Simulation summary

## gaseous TiCl2(NMe2)2, name: dichlorobis(dimethylamido)titanium
ωB97M-V//ωB97X-D3(BJ) results
remark: not checked against measurements
vertical IE: 8.64 eV
adiabatic ionization energy: 7.91 eV
vertical electron affinity: 0.90 eV
EA_adiab: 1.64 eV
vertical photodetachment energy of the anion: 2.08 eV

## gaseous SnI4, name: tin tetraiodide
PBE0-D3(BJ)//ωB97X-D3(BJ) results
remark: not checked against measurements
vertical IE: 9.21 eV
adiabatic ionization energy: 9.00 eV
EA_adiab: 2.86 eV

## gaseous SiH2(NHtBu)2, name: bis(tert-butylamino)silane (BTBAS)
ωB97M-V//ωB97X-D3(BJ) results
remark: not checked against measurements
vertical IE: 8.42 eV
adiabatic ionization energy: 7.97 eV

## gaseous ZrCl4(NH3), name: amminetetrachlorozirconium
r2SCAN-D4//ωB97X-D3(BJ) results
remark: not checked against measurements
vertical IE: 10.40 eV
adiabatic ionization energy: 9.78 eV
vertical electron affinity: 0.65 eV
EA_adiab: 1.13 eV
vertical photodetachment energy of the anion: 1.56 eV

## gaseous TiMeCl3, name: trichloro(methyl)titanium
B2GP-PLYP-D3(BJ)//ωB97X-D3(BJ) results
remark: not checked against measurements
vertical IE: 10.64 eV
adiabatic ionization energy: 9.74 eV
vertical electron affinity: 1.57 eV
EA_adiab: 2.12 eV
vertical photodetachment energy of the anion: 2.53 eV

## gaseous WMe5, name: pentamethyltungsten
r2SCAN-D4//ωB97X-D3(BJ) results
remark: not checked against measurements
vertical IE: 6.50 eV
adiabatic ionization energy: 6.36 eV
vertical electron affinity: 0.02 eV
EA_adiab: 0.71 eV
vertical photodetachment energy of the anion: 1.49 eV

## gaseous BMe3(NMe3), name: trimethyl(trimethylamine)boron
ωB97M-V//ωB97X-D3(BJ) results
remark: not checked against measurements
vertical IE: 9.36 eV
adiabatic ionization energy: 8.13 eV

## gaseous Hf(CH2Ph)Cl3, name: (benzyl)trichlorohafnium
B2GP-PLYP-D3(BJ)//ωB97X-D3(BJ) results
remark: not checked against measurements
vertical IE: 8.58 eV
AIE (cation rearranges): 7.65 eV
vertical electron affinity: 0.53 eV
adiabatic electron affinity including structural rearrangement of the anion: 0.95 eV
vertical detachment energy of the rearranged anion: 1.56 eV

## gaseous SnMe2Cl2, name: dichlorodimethyltin
r2SCAN-D4//ωB97X-D3(BJ) results
remark: not checked against measurements
vertical IE: 9.84 eV
adiabatic ionization energy: 9.47 eV
EA_adiab: 1.25 eV
vertical photodetachment energy of the anion: 2.79 eV

## gaseous NbMe5, name: pentamethylniobium
r2SCAN-D4//ωB97X-D3(BJ) results
remark: not checked against measurements
vertical IE: 8.56 eV
adiabatic ionization energy: 7.60 eV
vertical electron affinity: 0.41 eV
EA_adiab: 0.75 eV
vertical photodetachment energy of the anion: 0.97 eV

## gaseous GeMe3Et, name: ethyltrimethylgermane
r2SCAN-D4//ωB97X-D3(BJ) results
remark: not checked against measurements
vertical IE: 9.23 eV
adiabatic ionization energy: 8.25 eV

## gaseous TaCl3(NMe2), name: trichloro(dimethylamido)tantalum
PBE0-D3(BJ)//ωB97X-D3(BJ) results
remark: not checked against measurements
vertical IE: 6.85 eV
adiabatic ionization energy: 6.40 eV
vertical electron affinity: 0.58 eV